[r²SCAN] NiAl (Pm-3m), Ge diffusion by exchange with a vacancy, on Ni's site, paired with a vacancy of Ni: Bader charge of Ge (in the lowest state) = -1.58 e, magnetic moment of Ge (in the lowest state) = 0.0 μB, relaxation volume (in the lowest state) = 4.3 Å³, shortest Ge-Al distance (in the lowest state) = 2.56 Å, shortest Ge-Ni distance (in the lowest state) = 2.75 Å
[HSE06 ΔSCF on r²SCAN+rVV10 geometries] fully H-covered 4H-SiC(0001) (one adatom on each surface Si site), surface Si atom (bonded to 3 C, and to Hf of the adsorbate; 0.1 Å above the adsorbate-free surface's top heavy atom) beside the adsorbed product of the step Si-H* + HfCl4 → Si-HfCl3* + HCl, coverage 1.02 per nm² (remark: its lab check passed, but had no case like this; the product may have lower forms): core-level Si 2p3/2 binding energy (from the vacuum level of the adsorbate-free surface, calibrated to one measured line) = 104.93 eV, core-level Si 2p3/2 binding-energy shift (relative to the substrate's own line) = -0.71 eV
[PBE0-D3(BJ)//ωB97X-D3(BJ)] gas-phase reaction HfCpCl3 + Si(OCH3)(OSiH3)3 → Hf(OSi(OSiH3)3)Cl3 + cyclo[CH(CH3)CHCHCHCH], second reactant: a molecular model of a methoxy group; surface modeled: silica (remark: not checked against measurements): reaction enthalpy at 298 K = -43.5 kJ/mol
[HSE06-D3(BJ)//r²SCAN+rVV10] methylated amorphous SiO2 with 2.8 Si-CH3/nm² and 1.4 OH/nm² (model of SiOCH), reaction O-H* + MoCl5 → O-MoCl4* + HCl at a full inhibitor layer of (dimethylamino)trimethylsilane (bound by SiMe3(NMe2) + H* → SiC3H9* + C2H7N; 0.7 per nm²), 1.45 nm² cell (remark: not checked against measurements; one patch of a glass that a learned potential made; the slab may have a lower form): transition-state energy (relative to the separated reactants) = 1.61 eV, activation barrier (from the adsorbed state) = 2.36 eV, shift of the transition-state energy by the inhibitor (inhibited less uninhibited surface, each at its best site) = 1.84 eV, reaction energy (from the separated reactants to the adsorbed products) = 0.59 eV, reaction energy (from the separated reactants to the separated products) = 0.80 eV
[ωB97M-V without VV10//ωB97X-D3(BJ)] gaseous Mg(OEt)2, name: diethoxomagnesium: dipole moment = 0.02 D
[ωB97X-D3(BJ)] gaseous Ga(C5Me5)Me⁺, singlet, cation of: methyl(pentamethylcyclopentadienyl)gallium: Hirshfeld charge on the Ga atom = 0.56 e, Hirshfeld charge on the pentamethylcyclopentadienyl ligand = 0.42 e, Hirshfeld charge on the methyl ligand = 0.02 e
[PBEsol on r²SCAN geometries] extra Ga atom in porous OSG (SiCOH) with CH3:Si = 2:3, Fermi level at mid-gap (remark: not checked against measurements; the glass is a bond-switching model): most stable charge state = 1 e
[rev-vdW-DF2//r²SCAN+rVV10] m-HfO2(-111) fluorinated to 18.3 F per nm², reaction Hf(NH2)2* + F* + NH3(g) → Hf(NH2)3* + HF(g) at a top Hf atom (originally bonded to already come out onto the surface, 6.3 Å from its site, and has 6 F), in a rebuilt form of the surface, 1.31 nm² cell (remark: not checked against measurements; the surface has many rebuilt forms, and lower ones may exist; the surface is metastable, as it has a lower form): reaction energy of the ligand's uptake = 0.65 eV
[r²SCAN] a-In–Ga–Zn–O with cation ratio In:Ga:Zn = 2:1:1, O atom (bonded to 3 In and 1 Zn; 3.62 Å from the defect) at interstitial H (charge -1; as H on metal; nearest metals Ga at 1.6 Å, Zn at 2.4 Å, In at 2.7 Å, In at 3.3 Å and In at 3.3 Å) (remark: not checked against measurements; a learned potential made the glass; usually not the lowest form at this charge; without the cell's charged background, about 0.2 eV higher per unit of positive charge; with the core hole its sign may differ): initial-state O 1s binding-energy shift (relative to its element's mean in the defect-free film) = -0.18 eV, initial-state O 1s binding-energy shift (relative to the same atom without the defect) = -0.20 eV
[LDA] tetragonal P42/nmc phase of HfO2 with Sn on 6.25% of the cation sublattice and charge-uncompensated vacancies on 3.12% of the O sublattice, stress-free, one quasi-random Hf30Sn2O62 cell (remark: not checked against measurements): shortest edge of the pseudocubic cell = 5.015 Å, middle edge of the pseudocubic cell = 5.020 Å, longest edge of the pseudocubic cell = 5.121 Å
[LAK on r²SCAN geometries] a-InGaZnO4 model prepared by cooling at 3 K/ps, Ga atom (bonded to 4 O; 2.35 Å from the defect) at an O vacancy holding two H (charge +2; as one H on metal and a hydroxyl; the missing O was bonded to 3 Ga; nearest metals Ga at 1.6 Å, Ga at 2.1 Å, Ga at 2.7 Å, Ga at 2.9 Å and In at 3.4 Å) (remark: such values missed their lab check; a learned potential made the glass; includes a lasting rearrangement of the glass; the sign means little, as η is near 1): quadrupole coupling C_Q of ⁷¹Ga = -21.4 MHz
[rev-vdW-DF2] surface-bound OH on (10-11)-oriented hexagonal MoSi2 with silicon termination (remark: this method missed its lab check): formation energy (against H2O(g) and H2(g)) = -1.15 eV